First-principles data

Ti (R-3m), spin-orbit: if heavy / DFT (r2SCAN) / electron-phonon-coupling-weighted log-average phonon energy 18.0 meV / r2SCAN London penetration depth λ_L in the clean limit, including any SOC correction 63 nm / r2SCAN superconducting coherence length in the clean limit, including any spin-orbit correction 25 nm / r2SCAN Fermi-surface spread of the superconducting gap Δ_k, including any spin-orbit correction 35 % / product λ⟨ω²⟩ of EPC constant and mean square phonon frequency in r2SCAN, with any SOC correction 355 meV²